Computed values

When intermetallic TaPd in #129 (+3% isotropic strain within the (001) plane) is calculated with HISS, the V/N is 16.7 A^3/atom.